First-principles data

At the DFT (r2SCAN) level, the ReO<sub>3</sub>/GaAs(100) contact shows a specific interfacial energy of -0.61 J/m^2. At the r²SCAN+rVV10 level, cubic InSb(110) deposited on rhombohedral KLuS<sub>2</sub>(0001) shows a work of separation W<sub>sep</sub> of 0.21 J/m^2, a minimum distance across the interface d<sub>min</sub> of 3.53 Å and an interface dipole Δ of 2.21 eV. According to r²SCAN+rVV10, hexagonal MoSe<sub>2</sub>(0001) deposited on hexagonal WSe<sub>2</sub>(0001) has a work of separation W<sub>sep</sub> of 0.38 J/m^2, a minimum distance across the interface d<sub>min</sub> of 3.70 Å and an interface dipole Δ of 0.09 eV. At the r²SCAN+rVV10 with HSE06 band edges level, the GeSe/WSe<sub>2</sub> vdW heterojunction (remark: this method failed a lab check: barrier for holes) shows a valence band offset E<sub>v</sub>(WSe<sub>2</sub>) − E<sub>v</sub>(GeSe) of -0.281 eV. According to r²SCAN+rVV10 with HSE06 band edges, monoclinic SnNb<sub>2</sub>O<sub>6</sub>(100) contacted by cubic ThRh<sub>3</sub>(111) (remark: this method failed a lab check: a barrier's change between two metals on one substrate) has an electron injection barrier of 0.55 eV and a hole injection barrier of 1.93 eV. According to DFT (r2SCAN), Cl as an interstitial at the interface of Er3Si5(11-21) on Si(001) (1.69×10¹⁴ per cm²) (remark: another sort of site lies lower; a nearly equal site gives another shift; a lone dopant may differ; an idealized interface; this method failed its lab check) has an interstitial energy in the silicon interior with respect to the main interface site of 3.91 eV, an energy of the interstitial configuration at the interface, measured from the primary interface site of 0.00 eV, an energy change on moving from the main interface site to an interstitial site in the interior of Er<sub>3</sub>Si<sub>5</sub> of 2.00 eV and an energy change on moving the impurity from the main interface site to the Si site in the bulk of Er<sub>3</sub>Si<sub>5</sub> of 0.54 eV. At the r²SCAN+rVV10 level, cubic ThRh<sub>3</sub>(100) deposited on monoclinic AlNbO<sub>4</sub>(001) shows a minimum distance across the interface d<sub>min</sub> of 2.15 Å and an interface dipole Δ of 0.61 eV. According to r²SCAN+rVV10, orthorhombic BaPd(010) deposited on tetragonal Ta<sub>2</sub>Ni(110) has a work of separation W<sub>sep</sub> of 2.08 J/m^2, a minimum distance across the interface d<sub>min</sub> of 2.73 Å and a contact potential difference Φ(BaPd) − Φ(Ta<sub>2</sub>Ni) of -1.81 eV. At the r²SCAN+rVV10 with HSE06 band edges level, Pd(001) on MgSiN2(010) (β-NaFeO2 structure) shows an electron injection barrier of 3.36 eV. According to r²SCAN+rVV10 with HSE06 band edges, cubic NiO(100) on a tetragonal MgSiAs<sub>2</sub>(001) substrate has a valence band offset E<sub>v</sub>(NiO) − E<sub>v</sub>(MgSiAs<sub>2</sub>) of -1.33 eV and a conduction band offset E<sub>c</sub>(NiO) − E<sub>c</sub>(MgSiAs<sub>2</sub>) of 1.54 eV. According to DFT (r2SCAN), the Ca<sub>5</sub>Si<sub>3</sub>/Si(100) contact, with F segregation has a specific interfacial energy of -1.02 J/m^2. At the r²SCAN+rVV10 level, the ilmenite-type ZnTiO<sub>3</sub>(0001)/Sn(100) interface shows an interfacial distance of 2.22 Å.